Simulation summary

KGa6 (Pm-3m) by r2SCAN meta-GGA → incompressibility 35 GPa
MgNb2S4 (Imm2), at 4 GPa by r2SCAN meta-GGA → incompressibility 112 GPa
Ca3Ag2Sn (P4/mmm) by HSE06 hybrid DFT → incompressibility 37 GPa
K2BaTa2O7 (I4/mmm) by DFT (PBEsol) → incompressibility 107 GPa
La2AsTe (P63/mmc) by r2SCAN meta-GGA → incompressibility 63 GPa
Pb2HgSe2Te (Cm) by PET-MAD-S 1.6 (machine-learned potential) → incompressibility 21 GPa
HfZrZn12In2 (I4/mmm), on the lattice of HfZrPd12In2 by r2SCAN meta-GGA → incompressibility 105 GPa
Ta3Pt4Cu (Pmmm) by MACE-MPA-0 (machine-learned potential) → incompressibility 241 GPa
Ni2Cu2Sn3 (Amm2) by HSE06 hybrid DFT → incompressibility 92 GPa
CsGaCl3 (Pm-3m) by DFT-LDA → incompressibility 41 GPa
Pb2SnSSe2 (P-3m1) by PET-MAD-S 1.6 (machine-learned potential) → incompressibility 51 GPa
BaMoS3 (Pm-3m) by HSE12 → incompressibility 100 GPa
Mg2ZrSnO6 (R3) by DFT (PBEsol) → incompressibility 163 GPa
Sr5Ba (P4/mmm) by DFT (PBEsol) → incompressibility 12 GPa
Ti2Al5 (R-3m) by MACE-MPA-0 (machine-learned potential) → incompressibility 93 GPa
ZrSi3C4 (Amm2) by DFT (PBEsol) → incompressibility 187 GPa
ZnAt2 (I-42d) by PET-MAD-S 1.6 (machine-learned potential) (remark: doubtful: it relaxed to a cell whose proportions differ from the given one's by over 8%) → incompressibility 13 GPa
Tl2HCl (P4/mmm) by rVV10 → incompressibility 24 GPa
Fe5PdNi6 (Immm) by SevenNet-l3i5 (machine-learned potential) → incompressibility 192 GPa
Y2HfIr3 (P4/mmm) by r2SCAN meta-GGA → incompressibility 160 GPa
RbUF6 (R-3) by LDA+U (remark: doubtful) → incompressibility 24 GPa
Sn7S5Se2 (C2/m) by MACE-MPA-0 (machine-learned potential) → incompressibility 54 GPa
MgBeZn2Se4 (Aem2) by MACE-MPA-0 (machine-learned potential) → incompressibility 59 GPa
ZrCuAl (Imma) by HISS → incompressibility 124 GPa
Rb3CrH6 (Fm-3m) by N12 → incompressibility 22 GPa
Ag2CuS2 (P21/c) by DFT (PBEsol) → incompressibility 73 GPa
Pb2SnS3 (Immm), started as Imm2 by r2SCAN meta-GGA → incompressibility 58 GPa
cobalt phosphosulfide (Pmn21) by PET-OMat-S (machine-learned potential) → incompressibility 145 GPa
Nb2VSiGe5 (C2) by PET-MAD-S 1.6 (machine-learned potential) → incompressibility 141 GPa
MnFe3Ga4 (P4/mmm) by DFT (PBEsol) → incompressibility 185 GPa
W2Mo5 (I4/mmm) by r2SCAN meta-GGA → incompressibility 286 GPa
Cd2Hg6S5Te3 (P3m1) by Stillinger-Weber (force field) → incompressibility 53 GPa